DFT results

bare Cu(100), surface Cu atom (bonded to 8 Cu, and to C of the adsorbate; 0.1 Å above the adsorbate-free surface's top heavy atom; one of 2 alike) beside intact adsorbed aniline, coverage 0.99 per nm² by r2SCAN+rVV10 → d_min(Cu–Cu) 2.51 angstrom, upper end of the Cu–Cu bond-length range 2.57 angstrom, Cu–C(ads) bond length 2.44 angstrom